[r2SCAN+rVV10] Rb2MnP2S6 (P21/c): net spin moment = 0.00 μB per atom